DFT results

r²SCAN+rVV10 predicts that neutral V_{Sn} in YAgSn (P63mc, #186) has a M_tot(with vacancy) − M_tot(pristine) of 0.00 μB.

DFT (r2SCAN) gives a neutral O vacancy in Ba2SrUO6 (R-3) a M_tot(with vacancy) − M_tot(pristine) of 2 μB.

r²SCAN+rVV10 gives neutral V_{O} in Ca2Ga2GeO7 (P21, #4) a M_tot(with vacancy) − M_tot(pristine) of 0.00 μB.

DFT (r2SCAN) predicts that neutral V_{O} in AlTa2O6 (P42/mnm, #136) has a M_tot(with vacancy) − M_tot(pristine) of 0.00 μB.

DFT (r2SCAN) predicts that neutral V_{Fe} in Fe2Pt (I41/amd, #141) has a M_tot(with vacancy) − M_tot(pristine) of -2.46 μB.

DFT (r2SCAN) predicts that neutral V_{Zn} in La4Pd3Zn (Pmm2, #25) has a M_tot(with vacancy) − M_tot(pristine) of 0.00 μB.

r²SCAN+rVV10 gives neutral V_{Zn} in CdZn2O3 (Cmc21, #36) a M_tot(with vacancy) − M_tot(pristine) of 1.75 μB.

DFT (r2SCAN) gives neutral V_{O} in BiMnO(AsO4) (P-1, #2) a M_tot(with vacancy) − M_tot(pristine) of 0.00 μB.

DFT (r2SCAN) gives neutral V_{O} in lead orthostannate (P42/mbc, #135) a M_tot(with vacancy) − M_tot(pristine) of 0.00 μB.

DFT (r2SCAN) predicts that neutral V_{O} in orthorhombic bismuth orthotantalate has a M_tot(with vacancy) − M_tot(pristine) of 0.00 μB.

DFT (r2SCAN) predicts that neutral V_{Ca} in CaZrN2 (R-3m, #166) has a M_tot(with vacancy) − M_tot(pristine) of 0.00 μB.

r²SCAN+rVV10 gives neutral V_{Al} in ordered Ga0.875Al0.125Sb (F-43m, #216) a M_tot(with vacancy) − M_tot(pristine) of 0.00 μB.

r²SCANh predicts that neutral V_{Se} in Ag2ZnSnSeS3 (Cm, #8) has a M_tot(with vacancy) − M_tot(pristine) of 0.00 μB.

DFT (r2SCAN) gives neutral Vac_{N} in Zn2VN3 (Cmc21, #36) a M_tot(with vacancy) − M_tot(pristine) of 1 μB.

DFT (r2SCAN) gives neutral V_{O} in layered lithium trititanate a M_tot(with vacancy) − M_tot(pristine) of 0.00 μB.

r²SCAN+U gives a neutral O vacancy in Mn3WO6 (R-3) a M_tot(with vacancy) − M_tot(pristine) of 0.00 μB.

DFT (r2SCAN) predicts that neutral V_{Ni} in NdNi2Si2 (I4/mmm, #139) (remark: 4f moments left out) has a M_tot(with vacancy) − M_tot(pristine) of 0.00 μB.

r²SCAN+rVV10 gives neutral V_{Se} in InSb2Se3 (P-3m1, #164) a M_tot(with vacancy) − M_tot(pristine) of 0.00 μB.

DFT (r2SCAN) predicts that neutral V_{N} in AlTiN2 (R-3m, #166) has a M_tot(with vacancy) − M_tot(pristine) of 0.00 μB.

r²SCAN+rVV10 predicts that a neutral Sb vacancy in CdSb2S4 (C2/m) has a M_tot(with vacancy) − M_tot(pristine) of 0.00 μB.

DFT (r2SCAN) predicts that neutral V_{N} in Zr4Cu2N (Fd-3m, #227) has a M_tot(with vacancy) − M_tot(pristine) of 0.22 μB.

DFT (r2SCAN) predicts that neutral V_{S} in TlGeS2 (Pnma, #62) has a M_tot(with vacancy) − M_tot(pristine) of 0.00 μB.

r²SCAN+rVV10 predicts that neutral V_{Cl} in vacancy-ordered double perovskite rubidium hexachlorozirconate (Fm-3m, #225) has a M_tot(with vacancy) − M_tot(pristine) of 0.99 μB.

DFT (r2SCAN) predicts that neutral V_{N} in YMoN3 (C2/c, #15) has a M_tot(with vacancy) − M_tot(pristine) of 1 μB.

DFT (r2SCAN) predicts that neutral V_{Mg} in Mg6Pt (Cmcm, #63) has a M_tot(with vacancy) − M_tot(pristine) of 0.00 μB.

r²SCAN+rVV10 predicts that neutral V_{Te} in YAg3Te3 (R-3, #148) has a M_tot(with vacancy) − M_tot(pristine) of 0.00 μB.

DFT (r2SCAN) predicts that neutral V_{Cu} in CaCu3Se3 (R-3, #148) has a M_tot(with vacancy) − M_tot(pristine) of 0.00 μB.

DFT (r2SCAN) predicts that neutral V_{N} in ordered Sc3.5In1.5N (I4/mmm, #139) has a M_tot(with vacancy) − M_tot(pristine) of 0.00 μB.

DFT (r2SCAN) predicts that neutral V_{Ag} in Ag3TaTe4 (P-43m, #215) has a M_tot(with vacancy) − M_tot(pristine) of 0.00 μB.

DFT (r2SCAN) gives neutral V_{Ag} in kesterite Ag2ZnGeS4 (I-4, #82) a M_tot(with vacancy) − M_tot(pristine) of 0.00 μB.

DFT (r2SCAN) gives a neutral Ca vacancy in CaMg11Pd (C2/m) a M_tot(with vacancy) − M_tot(pristine) of 0.00 μB.

r²SCAN+rVV10 predicts that neutral V_{Te} in germanium ditelluride (P-3m1, #164) has a M_tot(with vacancy) − M_tot(pristine) of 0.00 μB.